Formula  Space group  Theory  Elastic tensor component C33 [GPa]  Elastic tensor component C44 [GPa]  Poisson's ratio ν_H in the Hill approximation  Longitudinal wave velocity of the polycrystalline aggregate [km s⁻¹]  Shear sound speed (polycrystalline) [km s⁻¹]  θ_D^el [K]
tetragonal Co4Zn3Sn  I4/mmm  DFT (LDA)  271.4  130.4  0.310  5.702  2.994  439.5